Computed values

| Compound | Space group | Theory | Remark | Formation energy from the elements [eV per atom] |
|---|---|---|---|---|
| Sc2HfIr2 | P-3m1 | r2SCAN | - | -0.96 |
| YCu3B2 | P6/mmm | LDA | doubtful: it includes the strain energy of another functional's geometry | -0.01 |
| BaAg2Ge3 | P6/mmm, #191 | PBEsol | - | -0.22 |
| AgZnInS3 | Cm | PET-OMAD-S (machine-learned potential) | - | -0.55 |
| MgTlInSnS4 | I222 | PBEsol | - | -0.61 |
| Zr3Sb | Pmmn, #59 | r2SCAN | - | -0.43 |
| ScPt2Ga | P63/mmc | WC | doubtful: it includes the strain energy of another functional's geometry | -1.03 |
| Y3Tl3ZrTe8 | R-3m, #166 | rMS-RPBEl | - | -1.06 |
| HgCPN | P21/m, #11 | r2SCAN+rVV10 | - | 0.30 |
| Ge7S3Se4 | R3m, #160 | PET-OMAD-S (machine-learned potential) | - | -0.26 |
| Pb2Sn2SeSTe2 | P2/m, #10 | PBEsol | - | -0.40 |
| Pb3S2Se | P4/mmm, #123 | PBEsol | - | -0.55 |
| LiYSn2 | I4/mmm, #139 | HSE06 | - | -0.56 |
| Ti4FeS4 | I4/m, #87 | PET-OMat-S (machine-learned potential) | - | -1.22 |
| NbPt2S3Se3 | P3m1, #156 | rVV10 | - | -0.54 |
| Ta4SbC2As | P-6m2, #187 | SOGGA | - | -0.54 |
| CoAl4As4Se | R3m, #160 | PBEsol | - | -0.32 |
| HfZrTiTe3S3 | P1 | SCAN+rVV10 | - | -1.28 |
| ZrNi2P2 | I4/mmm, #139 | r2SCAN | - | -0.91 |
| In2CuAg | Pm, #6 | LDA | doubtful: it includes the strain energy of another functional's geometry | 0.04 |
| Ag2CdGeS3Se | Cm, #8 | AM05 | doubtful: it includes the strain energy of another functional's geometry | -0.28 |
| InGaSe2 | R-3m, #166 | r2SCAN | - | -0.47 |
| Sc7InN8 | P4/mmm, #123 | PBEsol | - | -1.77 |
| AgRuAu2 | I-4m2, #119 | HSE06 | - | 0.34 |